Calculated properties

1. In3AlN4H2Cl2 [P21/m]: HSE06+D3 formation energy per atom -0.6 eV atom⁻¹
2. GdO [P63/mmc]: r²SCAN+rVV10 shear modulus 93 GPa, E 230 GPa
3. BaInAsTe [P2₁/c]: r²SCAN+rVV10 formation energy per atom -1.0 eV atom⁻¹
4. Mo2FeAl3 [R-3m]: r²SCAN, from the Fermi surface average unscreened plasma frequency 3.68 eV
5. PbO2 [I4/m]: DFT (r2SCAN) mean surface energy of the equilibrium morphology 0.53 J m⁻², largest {hkl} Wulff area fraction 58 %, flatness of the equilibrium crystal shape 1, elongation of the equilibrium crystal shape 1.38, ECS sphericity 0.88, formation energy of a 5-nanometer particle -0.808 eV atom⁻¹
6. LiGeO2F [Pbca]: r²SCAN+rVV10 theoretical minimum direct energy gap 4.32 eV
7. Ag₃CrF₆ [R-3c], (01-12)-oriented surface: DFT (r2SCAN) r2SCAN molecular adsorption energy of H₂ -0.24 eV
8. InTa₆Si₆N₁₅ [P-62m]: DFT (r2SCAN) (remark: the magnetic order is undecided) largest site-resolved magnetic moment 0.05 Bohr magnetons, spontaneous magnetization 0.04 T, magnitude of the spin polarization at the Fermi level 66 %